Task: estimate the LC-ωPBE-D3(BJ)/SMD//B3LYP-D4 result for the hydrolysis of the Si–F bond in Si(SiH3)3–F (a cluster model of halogen-etched silicon) in aqueous solution (1 M etchant, no further explicit water, direct path not via an adduct) (remark: this method missed its lab check).
Answer: Δ‡G at 25 °C (greatest increase from the reactants or any preceding local minimum) 129.3 kJ/mol and base-10 logarithm of the per-bond Eyring rate (s⁻¹) in neat water at 25 °C -9.9

Task: estimate the RPBE//r2SCAN+rVV10 result for the ligand transfer F* + SiHCl3 → Cl* + SiHFCl2, which hands Cl to a top Zn atom (originally bonded to 4 F and 1 O) on fluorinated wurtzite ZnO(10-10) with 11.9 F/nm² (1.34 nm² surface cell) (remark: r2SCAN+rVV10 missed its lab check on barriers; a higher saddle may lie on the way; a more strongly bound state lies off this path; includes a rearrangement after desorption; the saddle covers only a later part of the step; the surface is metastable, as it has a lower form).
Answer: overall barrier height with desorption, max(Ej − Ei) for state j after state i 1.91 eV

Task: estimate the r2SCAN on HSE06 geometries result for Mg on Si's site next to N on C's site in 4H-SiC in P63mc (4H polytype, charge +1, spin 1, on the hexagonal site of C and the quasi-cubic site of Si, about Cs symmetry, nucleus: C with 3 Si at 1.85 to 1.86 Å and 1 Mg at 2.14 Å, 3.4 Å from the atom with the most spin) (remark: in a test radical the isotropic part was over 25% off the all-electron value).
Answer: ¹³C Fermi contact term a 24.2 MHz and b(¹³C) (where A∥ = a + 2b) 14.6 MHz

Q: What does r2SCAN give for an O atom (bonded to 4 Zn at 1.93 to 2.08 Å) in a-GaZnO (Ga:Zn = 1:5) (defect-free, melt-quenched sample 4) (remark: such values missed their lab check; a learned potential made the glass)?
A: The ¹⁷O quadrupole coupling C_Q (eQV_zz/h) is 3.88 MHz and the ηQ is 0.83.

Task: estimate the r2SCAN ΔSCF on r2SCAN+rVV10 geometries result for a C atom (bonded to 3 H and N; C-N 1.48 Å; one of 4 alike) of intact adsorbed ZrCp(NMe2)3 on clean (0001) surface of β-Si3N4 (adsorbed at a surface density of 0.67 × 10¹⁴ per cm²) (remark: not checked against measurements; the surface is metastable, as it has a lower form; partly dissociated, with a bond stretched by over 18%).
Answer: C 1s binding energy shift with respect to C bound to 3 H and one N in gas-phase CpZr(NMe2)3 -0.14 eV, initial-state part of the C 1s shift (relative to C bonded to 3 H and N in gaseous ZrCp(NMe2)3) 0.98 eV and final-state effect on the C 1s BE shift relative to C bonded to 3 H and N in gaseous ZrCp(NMe2)3 -1.12 eV

Q: What does ωB97X-D3(BJ) give for the gas-phase reaction of ReCl5 with CH3CH(CH3)OH to form Re(CH3CH(CH3)O)Cl4 by proton transfer and HCl elimination?
A: The d(Re-Cl) for the reacting bond of reactant 1 is 2.29 Å, the Re–Cl Mayer bond order in the first reactant (reacting bond) is 1.04, the Hirshfeld atomic charge on rhenium in reactant 1 is 0.46 e, the internuclear distance of the reacting H–O bond in the second reactant is 0.96 Å and the BO_Mayer(H–O) of the reacting bond in reactant 2 is 0.98.

Task: estimate the ωB97M-V//r2SCAN+rVV10 result for N2H4 adsorbed on Si(110), with one H on each top Si atom (coverage 0.80 per nm², intact) (remark: not checked against measurements).
Answer: adsorption energy E_ads (negative = exothermic) -0.30 eV

Task: estimate the HSE06 result for polar orthorhombic (Pca21) Hf0.75Zr0.25O2 with Y on 12.5% of the cation sites and compensating vacancies on 3.12% of the O sites (fully relaxed, single Hf21Zr7Y4O62 SQS) (remark: not checked against measurements).
Answer: calculated band gap Eg (counting any defect levels) 5.4 eV

Task: estimate the rev-vdW-DF2 with HSE06 band edges result for interstitial Mo in Ge4SeS3 in P-1 (an ordered alloy, with the pure elements as reservoirs) (remark: a lower state may be missing; not checked against measurements).
Answer: defect formation enthalpy with the Fermi energy at midgap 2.43 eV and q minimizing the formation energy E_f(q) at EF = Eg/2 above the VBM 0.00 e

Q: What does ωB97M-V/SMD//B3LYP-D4 give for TS2 for H3O⁺-promoted hydrolytic cleavage of the Si–O bond of Si(OH)F2–OSiH3, a cluster model of SiO2, in water (6 further explicit waters, etchant at 1 mol/L, associative path; at this point: H transfer)?
A: The Wiberg bond index of the Si–O bond to the leaving group is 0.70, the charge of the central Si in Knizia's intrinsic atomic orbital scheme is 1.96 e and the IAO charge q(O) of the leaving atom is -1.02 e.

Task: estimate the r2SCAN result for a suspended (0001)-oriented film, 0.72 nm in thickness, of TaN (tantalum nitride) in P-6m2, No. 187 (5 atomic layers, both faces Ta-terminated, with 6.7 F atoms/nm² adsorbed in an ordered layer on the top face, in a competing nonmagnetic state) (remark: not checked against measurements; functionals differ widely on its moments; not relaxed again in its lowest spin state; another spin state competes; the magnetic state may be spurious).
Answer: ballistic conductance per unit area along [11-20] at room temperature 0.503 ×10¹⁵ S/m² and ballistic conductance per unit area along [1-100] at room temperature 0.505 ×10¹⁵ S/m²

Task: estimate the HSE06 on r2SCAN geometries result for an O atom (bonded to 1 In, 1 Ga and 2 Zn; 2.68 Å from the defect) at an O vacancy with one H 2.1 Å away (charge -1; as H on metal; the missing O was bonded to 1 Ga and 2 Zn; the metals nearest to the vacant site are Zn at 1.4 Å, Ga at 1.6 Å, Zn at 2.8 Å, Zn at 3.4 Å and Zn at 3.6 Å) in amorphous InGaZnO4 (remark: such values missed their lab check; a learned potential made the glass; metals trap two of the electrons, and in HSE06 such forms are almost never as stable as charge +1).
Answer: ¹⁷O quadrupole coupling C_Q (eQV_zz/h) 4.40 MHz